First-principles data

Al6AsP2Sb3 (Cm), Te substituting for As, 1 in 4 / PBE+D3(BJ) (remark: doubtful: it includes the strain energy of another functional's geometry) / substitution energy E<sub>sub</sub> 0.64 eV
cubic rhenium trioxide, W dopant on a Re site (W<sub>Re</sub>), 1/8 substitution / GGA-PBEsol (remark: doubtful: it includes the strain energy of another functional's geometry) / substitution energy E<sub>sub</sub> -2.06 eV
hexagonal lanthanum(III) oxide (P-3m1), F dopant on an O site (F<sub>O</sub>) (4-fold site), 1/18 substitution / GGA-PBEsol / substitution energy E<sub>sub</sub> 0.90 eV
trigonal Ga₄TeSSe₂ (P3m1), Br_{S}, sublattice concentration 1/4 / revPBE+D3 (remark: doubtful: it includes the strain energy of another functional's geometry) / substitution energy E<sub>sub</sub> 0.75 eV
Cu<sub>5</sub>Lu (F-43m), Fe dopant on a Cu site (Fe<sub>Cu</sub>) (16-fold site), 1/20 substitution / MACE-MPA-0 (machine-learned potential) / substitution energy E<sub>sub</sub> 1.08 eV
MoW<sub>3</sub>Se<sub>7</sub>Te (Cm), In dopant on a W site (In<sub>W</sub>) (site 1 of 3), 1/6 substitution / vdW-DF2 (remark: doubtful: it includes the strain energy of another functional's geometry) / substitution energy E<sub>sub</sub> 3.00 eV
Ga<sub>2</sub>In<sub>2</sub>S<sub>3</sub>Se (P3m1), Br dopant on a S site (Br<sub>S</sub>) (site 3 of 3), 1/12 substitution / PBE+D3(BJ) / substitution energy E<sub>sub</sub> 0.80 eV
Hf3ZrO8 (Pmm2), In substituting for Hf (site 1 of 2), 1 in 6 / PET-OMat-S+D3(BJ) (machine-learned potential) / substitution energy E<sub>sub</sub> 7.98 eV